First-principles data

ZB Al0.67Sc0.33N:Si,C (4.17% of cations replaced by Si, 4.17% of anions by C), no applied stress, one SQS realization with cell contents Al30Sc16Si2C2N46
functional: PBEsol
remark: not checked against measurements
ΔE relative to wurtzite: 97.7 meV per formula unit

loss of one H atom from adsorbed CHC(O)CCHO to the Ir(100) surface, leaving CC(O)CCHO* and H*
functional: harmonic transition-state theory on rev-vdW-DF2
remark: this method missed its lab check on barriers
decadic logarithm of the forward rate coefficient in s⁻¹ at 200 °C: 3.5
decadic logarithm of the forward rate coefficient in s⁻¹ at 300 °C: 5.2
decadic logarithm of the forward rate coefficient in s⁻¹ at 400 °C: 6.5
log10 of the site-normalized backward rate constant in s⁻¹ at unit coverages, 300 °C: 6.6

interstitial H near the interface of amorphous HfO2 on monolayer WSe2, 0.4 Å into the monolayer WSe2 from interface 2, bonded to 1 O at charge +1, bonded to 2 Hf at charge -1, Fermi level at the VBM of monolayer WSe2, against H2 molecules
functional: r2SCAN+rVV10
remark: one site in one model; not checked against measurements
defect formation energy in charge state +1: -1.20 eV
defect formation energy in charge state 0: 1.92 eV

rutile SnO2, Zn-on-Sn substitution adjacent to a N-on-O substitution (Zn_Sn–N_O), charge +2, C1 symmetry, local vibrational mode: the 2nd highest of 2 found about its light atoms, an asymmetric O-N-O stretch
functional: PBEsol at r2SCAN's lattice
remark: its lab check passed, but had no case like this
ν_harm: 844 1/cm